Simulation summary

Task: estimate the r²SCAN+rVV10 result for a substrate-free Hf$_{0.5}$Zr$_{0.5}$O$_2$ film with a thickness of 8 cation layers, cut parallel to the (011) plane of the polar Pca21 crystal (polarization along c, alternating Hf and Zr planes, 3 O replaced by NH per 37 Å² cell on each surface) (remark: not checked against measurements; it may have no barrier to the lower form; only metastable).
Answer: relative change in interlayer spacing from the bulk value for cation layers 7 and 8 (layer 1 at the positive face of the polarisation) -12.5 %

Task: estimate the r²SCAN+rVV10 result for a substrate-free ZrO$_2$ film with a thickness of 8 cation layers, cut parallel to the (011) plane of the polar Pca21 crystal (biaxially strained by -1.5%, bare surfaces, polar axis [001]) (remark: this method missed its lab check; it may have no barrier to the lower form; only metastable).
Answer: relative change in interlayer spacing from the bulk value for cation layers 7 and 8 (layer 1 at the positive face of the polarisation) -15.0 %